DFT results

antiperovskite Sc3BPb ([110]–[001] shear strain: +4.5%) was studied in GGA-PBE, where its theoretical band gap E_g equals 0.0 eV.

HfVO4 in Cmmm, No. 65 (+1.5% [001] uniaxial strain) was studied in GGA-PBEsol, where its net spin moment equals 0.2 μ_B/atom.

Within GGA-PBEsol, L12 Pt3Sn (pressurized to 7.5 GPa) is found to have a DOS within ~0.2 eV of E_F of 0.294 states/eV per atom and a mean Fermi velocity ⟨v_F⟩ of 3.209 10⁵ m/s.

W2S3Se in Pmm2 (+1% uniaxial strain along [001]) was studied in GFN1-xTB (tight binding), where its E_strain equals 1.019 meV atom⁻¹ and its uniaxial stress (tension positive) equals 1.854 GPa.

indium phosphide in R-3m, No. 166 was studied in GGA-PBE, where its c33 equals 128.8 GPa, its c44 equals 24.92 GPa, its ν (Hill average) equals 0.258, its empirically predicted hardness H_V equals 4.511 GPa, its longitudinal sound velocity v_l (polycrystalline) equals 4.494 km/s and its polycrystalline transverse sound velocity equals 2.566 km/s. In experiments on InP (F-43m), the Poisson's ratio is 0.36, the longitudinal speed of sound is 4.99 km/s and the transverse speed of sound is 3.1 km/s. In experiments on InP (cubic, F-43m), the Knoop hardness is 535 kgf/mm² (298 K).

Within r²SCAN, ThPdSn in F-43m is found to have a ΔE_f of -1.0 eV per atom.

Mn3Co2Ni7 in P2/m, No. 10 was studied in GGA-PBEsol, where its volume per atom equals 11 A^3/atom.

cadmoselite (cadmium selenide) was studied in GGA-PBEsol, where its lowest optical phonon frequency at Γ (imaginary shown as negative) equals 29.78 cm⁻¹.